Calculations on Ti6GaAl (space group P-6m2) with DFT-r2SCAN yield a plasma frequency of 1.47 eV, a Fermi-surface rms average of vF of 2.02 ×10⁵ m/s, a product of electrical resistivity ρ and carrier mean free path λ of 51.1 ×10⁻¹⁶ Ω m², a minimum plasma frequency of 1.29 eV, a largest principal plasma frequency of 1.77 eV and a ρλ product along the best axis of 36.0 ×10⁻¹⁶ Ω m². With r²SCAN+U, we obtain for NaLi3CoTeO6 (space group C2) a second-order elastic constant C46 of -10.9 GPa. Calculations on Zn4MnSe5 (space group Cm) with r²SCAN shifted to the HSE06 gap yield a theoretical absorption onset relative to the band gap of 0.06 eV, an optical absorption edge at 10 μm⁻¹ (direct transitions only) of 3.62 eV, an optical absorption coefficient for vertical transitions at a wavelength of 589 nm of 0.00 per μm and a photovoltaic efficiency limit of a 0.5 μm film from direct optical transitions of 10.7 %. Calculations on SrAgF6 (space group R-3m) with DFT-r2SCAN yield an average spin moment per Ag atom including induced moments of 0.99 μB. With r²SCAN shifted to the HSE06 gap, we obtain for AgGaO(SeO4) (space group C2/c) a refractive index n at 15° from [100] (λ = 589 nm) of 1.95, a b-axis refractive index at 589 nm of 1.96 and a n (λ = 589 nm, E at 38° to c) of 1.98. With r²SCAN+rVV10, we obtain for the 121Sb Mössbauer parameters of CoZnSb6 (space group C2/m) an average isomer shift relative to InSb of -1.38 mm/s. With DFT-r2SCAN, we obtain for Y8IrZn2 (space group C2/m) a relative change in magnetic moment per unit volumetric strain, (dM/M)/(dV/V) of 4.03 and a bulk modulus −V(∂P/∂V) of 54.9 GPa. With r²SCAN+U+rVV10, we obtain for K3TlMn2Br9 (space group P-3m1) a volume per atom of 32.4 Å³/atom. Calculations on LaHI2 (space group R3m) with r²SCAN + SOC yield a spin splitting of the valence band of 2 meV and a magnitude of the conduction-band spin splitting of 0.00 meV. With r²SCAN+U, we obtain for Ca7NiIr2O12 (space group R32) a relative change in magnetic moment per unit volumetric strain, (dM/M)/(dV/V) of 0.22 and a bulk modulus −V(∂P/∂V) of 120 GPa. With r²SCAN+rVV10, we obtain for In3Te (space group I4/mmm) a spectral width of the indefinite-permittivity range of 0.00 eV and an average imaginary part of the interband relative permittivity (800–2500 nm) of 60. Calculations on Ca2Mn(BO3)2 (space group C2/m) with r²SCAN+U yield a theoretical min. direct gap of 3.68 eV.